Simulation summary

Task: estimate the vdW-DF2 result for Co2Fe (C2/c) (uniaxial strain ε = -1.2% along [010]).
Answer: magnetic moment 1.87 μ_B/atom

Task: estimate the PET-OMAD-S (machine-learned potential) result for GaAl5P3Bi3 (Pmm2).
Answer: shear modulus (VRH average) 24.02 GPa, E_Hill 63.17 GPa, isotropic Poisson ratio (VRH) 0.315, isotropic aggregate VP 4.191 km s⁻¹, aggregate shear-wave velocity VS 2.179 km s⁻¹ and Debye temperature from elastic wave velocities 247.4 K

Task: estimate the HSEsol result for CdZn2Se3 (P31m) (fixed CdZn2S3 cell).
Answer: calculated smallest direct gap 2.347 eV

Task: estimate the r2SCAN result for InGaAlP3 (P63mc).
Answer: calculated smallest direct gap 1.462 eV

Q: What does r2SCAN+rVV10 give for CoSnO3 (R-3)?
A: The V/N is 11.2 Å³ per atom.

Task: estimate the PBEsol result for BaPb3S4 (Cmmm) (uniaxial ε_[010] = +1.6%, ε⊥ = 0) (remark: doubtful).
Answer: average high-frequency dielectric constant 11.86 and polarization-averaged long-wavelength refractive index 3.443

Task: estimate the PET-MAD-S 1.6 (machine-learned potential) result for zinc-blende germanium carbide (F-43m).
Answer: V/N 11.9 Å³ per atom

Q: What does r2SCAN give for Ba3O2Se (P-3m1)?
A: The average electron effective mass is 0.49 m0.